First-principles data

crystal; symmetry; system; functional; ionization potential (IP) [eV]
orthorhombic KNa2P(010) surface; No. 59; 12.8 Å film; vdW-DF3-opt2; 2.89
monoclinic PtSe2Br2; No. 12; sheet, 1 layer; DFT-LDA; 6.05
Pb2SnS3; Pmmn; (001) surface, 11.8 Å film; GGA-PBEsol; 4.26
orthorhombic Zn3S2Se(110) surface; No. 36; 3.8 Å film; HSE12s; 6.95
monoclinic Bi2Se3(100) surface; No. 11; 14.4 Å film; optB86b-vdW; 5.74
GaNbO4; P2/c; (001) surface, 12.4 Å film; GGA-PBEsol; 6.88
tetragonal TaN(110) surface; No. 109; 17.4 Å film; HISS+SOC; 3.01
tetragonal PbSn4S5(100) surface; No. 79; 9.1 Å film; AM05; 4.55